Calculated properties

Q: What does CHGNet 0.3.0 (machine-learned potential) give for Pt10NiPd (C2/m) (remark: doubtful: it relaxed to a cell whose proportions differ from the given one's by over 8%)?
A: The volume is 15.5 Å³/atom.

Q: What does MACE-MPA-0 (machine-learned potential) give for chalcopyrite SnCdAs2 (I-42d)?
A: The formation energy is -0.13 eV/atom.
In experiments on SnCdAs2 (I-42d), the formation enthalpy is -60.7 kJ/mol, or -0.157 eV/atom.

Q: What does HSE06 give for intermetallic V3Ta5 (P4/mmm)?
A: The density of states within about 0.2 eV of the Fermi level is 1.218 states/eV per atom.

Task: estimate the PBEsol result for Ag2K2Rb2AsP (P1) (ordered P1 structure with 67% unlike-atom pairs).
Answer: electron effective mass 0.35 m_e